Simulation summary

- the reaction Hf(NH3)F3* → Hf(NH2)(HF)F2* on Hf/N-terminated HfN(100): RPBE//rev-vdW-DF2 activation barrier from the adsorbed reactant 1.74 eV
- AlHF2* → AlHF* + F* on Al/Ru-terminated RuAl(110): optB88-vdW//rev-vdW-DF2 (remark: the same calculation in rev-vdW-DF2 missed its lab check; the top lies below the separated reactants or products) activation barrier from the adsorbed reactant 0.51 eV, energy of the transition state relative to the gas-phase reactant -2.13 eV
- the reaction MoOCl4* → MoOCl3* + Cl* on Mo(321) precovered with 16.2 B per nm², 1.11 nm² cell: rev-vdW-DF2 (remark: this method missed its lab check on clean surfaces' barriers; it may split as it lands; the search may have missed a lower arrangement of the layer) activation barrier from the adsorbed reactant 0.00 eV
- NH_ads → H_ads + N_ads on Ni2Al3(10-11), Al-terminated: rev-vdW-DF2 (remark: this method missed its lab check) activation barrier from the adsorbed reactant 1.40 eV
- reaction Al(CH3CH(CH2)CH3)(acac)* → Al(CH3CH(CH2)CH3)* + acac* on Al/Cu-terminated θ-CuAl2(101), acac: acetylacetonate: RPBE//rev-vdW-DF2 activation barrier from the adsorbed reactant 1.01 eV
- the reaction Ir(CH2CHCH2)(CO)3* → Ir(CO)3* + CH2CHCH2* on Ir(211) precovered with 7.7 O per nm², 1.82 nm² cell: optB88-vdW//rev-vdW-DF2 (remark: the same calculation in rev-vdW-DF2 missed its lab check on clean surfaces' barriers; an adsorbed state may be short-lived; it may split as it lands; the barrier may be too high, as the path starts above the reactants' lowest state; a lower path may have been missed) activation barrier from the adsorbed reactant 1.12 eV
- the reaction Rh(C2H4)2(acac)* → Rh(C2H4)(acac)* + C2H4* on Rh(111) precovered with 6.4 CH3 per nm², 1.57 nm² cell, acac: acetylacetonate: rev-vdW-DF2 (remark: this method missed its lab check on clean surfaces' barriers; a lower path may have been missed; DFT didn't follow the whole path) activation barrier from the adsorbed reactant 1.34 eV, energy of the transition state relative to the gas-phase reactant 0.44 eV
- surface reaction Ru(CO)5(ads) → Ru(CO)4(ads) + CO(ads) on Ru(0001) at an initial CO coverage of 7.5 nm⁻², supercell area of 1.59 nm²: r²SCAN+rVV10//rev-vdW-DF2 (remark: the same calculation in rev-vdW-DF2 missed its lab check on clean surfaces' barriers; a ligand is bound by another atom than usual; an adsorbed state may be short-lived; the saddle has no imaginary mode on a rigid slab) activation barrier from the adsorbed reactant 0.62 eV
- the reaction SiFN(CH3)2* → SiN(CH3)2* + F* on Si-terminated Mo5Si3(110): optB88-vdW//rev-vdW-DF2 (remark: the same calculation in rev-vdW-DF2 missed its lab check) activation barrier from the adsorbed reactant 0.72 eV
- the reaction AlH(CH3)Cl* → AlH(CH3)* + Cl* on Al-terminated NiAl(100): rev-vdW-DF2 (remark: this method missed its lab check) activation barrier from the adsorbed reactant 0.18 eV, energy of the transition state relative to the gas-phase reactant -2.35 eV
- Cu(CH3C(CH2)CH3)(ads) → Cu(ads) + CH3C(CH2)CH3(ads) on η2-CuAl(001) (mixed Al/Cu termination, cell axes ordered b < c < a): r²SCAN+rVV10//rev-vdW-DF2 (remark: the same calculation in rev-vdW-DF2 missed its lab check) activation barrier from the adsorbed reactant 1.15 eV
- MoO2Br2* dissociation into MoO2Br* and Br* on Si-terminated Mo3Si(110) with 14.8 preadsorbed H atoms per nm², supercell area of 1.35 nm²: r²SCAN+rVV10//rev-vdW-DF2 (remark: the same calculation in rev-vdW-DF2 missed its lab check on clean surfaces' barriers; the layer rearranges into a higher form than its reference, and a lower one may exist; the barrier may be too high, as the path starts above the reactants' lowest state) activation barrier from the adsorbed reactant 1.42 eV